Calculated properties

Q: What does rev-vdW-DF2+U give for LaSH in P6_3/mmc?
A: The mean electron mass is 0.43 m_e.

Q: What does GGA-PBEsol give for LaAg5 in P6/mmm?
A: The density of states within about 0.2 eV of the Fermi level is 0.617 states/eV per atom, the shear modulus (Hill average) is 31.23 GPa, the Young's modulus (Hill average) is 84.26 GPa, the elastic constant C11 is 135.6 GPa, the elastic constant C12 is 69.37 GPa and the elastic constant C13 is 69.36 GPa.

Task: estimate the r²SCAN result for TaW5 in P-3m1.
Answer: resistivity from phonons at 300 K (in the basal plane) 4.243 μΩ cm, resistivity from phonons at 300 K (along c) 4.611 μΩ cm, electron-phonon coupling constant λ 0.184 and electrons' mean free path at 300 K 25.48 nm

Task: estimate the DFT-LDA result for PbSnSSe in R-3m (remark: doubtful: it includes the strain energy of another functional's geometry).
Answer: energy of formation -0.47 eV/atom

Q: What does DFT-LDA give for HfLi2 in P6/mmm?
A: The volume is 17.3 Å³/atom.

Task: estimate the DD-RSH-CAM result for AlBN2 in P-4m2 (at 5 GPa).
Answer: calculated band gap 5.27 eV

Q: What does HSE give for YNi2Ge in P6_3/mmc?
A: The calculated band gap is 0.00 eV.

Q: What does LAK give for BaP in P-6m2?
A: The calculated smallest direct gap is 0.936 eV.

Task: estimate the HISS result for CdThF6 in Fm-3m.
Answer: mean electron mass 0.66 m_e

Q: What does HSE give for CrNbC2 in Pmm2 (remark: without LO-TO splitting)?
A: The top optical phonon is 630 cm-1.

Q: What does CAM-B3LYP give for Ca2Cd3Se4Te in Cm (+1.5% uniaxial strain along [100])?
A: The calculated smallest direct gap is 4.366 eV.

Task: estimate the MS-PBEl result for Cs2SN2 in R-3m.
Answer: volume 31.9 Å³/atom

Q: What does MACE-MPA-0 (machine-learned potential) give for CuPbSb in P2_13?
A: The energy of formation is 0.08 eV/atom.

Q: What does WC give for Ca2Pd3 in Immm (remark: doubtful: it includes the strain energy of another functional's geometry)?
A: The energy of formation is -0.69 eV/atom.

Q: What does DD-PBE0 give for ZrPt3S8 in P-3m1?
A: The calculated smallest direct gap is 1.394 eV.

Task: estimate the AM05 result for Ag5Al in P4/mmm (at 1.5 GPa).
Answer: volume 16.2 Å³/atom

Task: estimate the GGA-PBEsol result for Ba3La in Pmm2 (in the unit cell of Ba3Sr) (remark: doubtful).
Answer: electron-phonon coupling constant λ 0.584 and electrons' mean free path at 300 K 2.260 nm

Experimentally, ZnS (phase not stated) has a band gap of 3.8 eV (n-type).
Task: estimate the HSE result for zinc(II) sulfide in R3m (in the unit cell of ZnSe).
Answer: calculated band gap 2.72 eV

Task: estimate the HSE result for LaIr2Ga2 in I4/mmm.
Answer: energy of formation -0.87 eV/atom

Task: estimate the r²SCAN result for magnesium indium selenide in I-4.
Answer: energy of formation -0.93 eV/atom

Q: What does r²SCAN give for Cu2InGaS4 in I-4 (uniaxial strain ε = -0.75% along [110]) (remark: without LO-TO splitting)?
A: The top optical phonon is 343 cm-1.

Task: estimate the HSE result for Nb4Pt in C2/m (remark: without LO-TO splitting).
Answer: top optical phonon 241 cm-1

Task: estimate the HISS+SOC result for BaSbO3 in R-3.
Answer: lowest optical phonon at the zone centre (negative if imaginary) 13.37 cm⁻¹

Task: estimate the HSE result for BeAl2SiP4 in I-42m.
Answer: calculated smallest direct gap 2.032 eV